Calculated properties

RbBrF6 (space group R-3) was studied in PBE0@PBE, where its calculated minimum vertical band gap equals 6.116 eV.